Calculated properties

Ta$_{2}$AsP (010) surface (No. 44), 5.0 Å film | r²SCAN | density of states within about 0.2 eV of the Fermi energy 0.781 states/eV per atom
CuInSTe (No. 160) | GGA-PBEsol | density of states within about 0.2 eV of the Fermi energy 0.283 states/eV per atom | mean magnitude of the group velocity on the Fermi surface 3.508 10⁵ m/s | Voigt–Reuss–Hill shear modulus 13.66 GPa | Young's modulus (Voigt–Reuss–Hill average) 37.95 GPa | single-crystal elastic constant C11 77.64 GPa | single-crystal elastic constant C12 55.60 GPa
NiAl2 (Immm), (001) surface, 16.0 Å film | GGA-PBEsol | density of states within about 0.2 eV of the Fermi energy 0.465 states/eV per atom
fluorite-type CoSi2 (Fm-3m), (111) surface, 9.2 Å film | WC | density of states within about 0.2 eV of the Fermi energy 0.695 states/eV per atom
Mn$_{2}$NiAuSb$_{2}$ (11-20) surface (No. 160), 8.6 Å film | GGA-PBE | density of states within about 0.2 eV of the Fermi energy 0.376 states/eV per atom | DOS spin polarization near E$_{F}$ 27.00 % | largest local spin magnetic moment μ$_{spin}$ 4.382 μ_B
GaAlPSb (R3m) | GGA-PBEsol (remark: doubtful) | density of states within about 0.2 eV of the Fermi energy 0.034 states/eV per atom
FeB-type TiSi (Pnma), (010) surface, 5.4 Å film | DFT-LDA | density of states within about 0.2 eV of the Fermi energy 0.618 states/eV per atom
SrCu2O3 (Cmmm) | GGA-PBE | density of states within about 0.2 eV of the Fermi energy 0.322 states/eV per atom
TiNbO$_{4}$ (010) surface (No. 65), 3.4 Å film | GGA-PBEsol | density of states within about 0.2 eV of the Fermi energy 0.555 states/eV per atom
fcc copper (111) surface, 16.5 Å film | PBE+D3 | density of states within about 0.2 eV of the Fermi energy 0.300 states/eV per atom
MoPI (No. 186), two-dimensional crystal, 1 layer | LDA (VWN) | density of states within about 0.2 eV of the Fermi energy 1.106 states/eV per atom
ZrSi2 (Cmcm), (001) surface, 5.5 Å film | r²SCAN (remark: doubtful) | density of states within about 0.2 eV of the Fermi energy 0.437 states/eV per atom